## H_i in a-In-Ga-Zn-O (In:Ga:Zn = 5:1:6), sample size 28 (sites that can act as electron traps), Fermi level at E<sub>C</sub>
DD-PBE0 results
remark: a learned potential made the glass
fraction of sites where charge state +1 has the lowest formation energy: 100 %

## single H substituting for one O in amorphous In–Zn oxide of composition In:Zn = 2:1, sample size 18 (sites that can act as electron traps), Fermi level at E<sub>C</sub>
HISS results
remark: a learned potential made the glass; not checked against measurements
fraction of sites where charge state +1 has the lowest formation energy: 100 %

## hydrogen interstitial (H_i) in amorphous In<sub>2</sub>O<sub>3</sub>, sample size 28 (sites that can act as electron traps), Fermi level at E<sub>C</sub>
HSE06 results
remark: a learned potential made the glass
fraction of sites where charge state +1 has the lowest formation energy: 100 %

## H at an interstitial site in amorphous In-Ga oxide (In:Ga = 1:2 at. ratio), sample size 32 (sites that can act as electron traps), Fermi level at E<sub>C</sub>
r²SCAN results
remark: a learned potential made the glass
fraction of sites where charge state +1 has the lowest formation energy: 100 %

## single H substituting for one O in amorphous In–Ga oxide of composition In:Ga = 3:1, sample size 16 (sites that can act as electron traps), Fermi level at E<sub>C</sub>
HISS results
remark: a learned potential made the glass; not checked against measurements
fraction of sites where charge state +1 has the lowest formation energy: 94 %
fraction of sites where charge state -1 has the lowest formation energy: 6 %

## interstitial H in amorphous InGaZnO4, 64 sampled sites that can trap electrons, Fermi level at the conduction band minimum
r²SCAN results
remark: a learned potential made the glass
fraction of sites where charge state +1 has the lowest formation energy: 100 %

## substitutional hydrogen on an oxygen site, H_O, in amorphous indium gallium zinc oxide (In:Ga:Zn = 2:1:3), sample size 16 (sites that can act as electron traps), Fermi level at E<sub>C</sub>
HSE06 (relaxed in HSE06) results
remark: a learned potential made the glass; not checked against measurements
fraction of sites where charge state +1 has the lowest formation energy: 100 %

## single H substituting for one O in amorphous Ga–Zn oxide of composition Ga:Zn = 1:2, sample size 21 (sites that can act as electron traps), Fermi level at E<sub>C</sub>
r²SCAN results
remark: a learned potential made the glass; not checked against measurements
fraction of sites where charge state +1 has the lowest formation energy: 100 %